With r2SCAN, we obtain for monoclinic Hg$_5$Zn$_3$Se$_4$Te$_4$ (space group Cm, #8) an energy of mixing from Zn2SeTe and Hg2SeTe in the P3m1 structure of 15.10 meV/atom.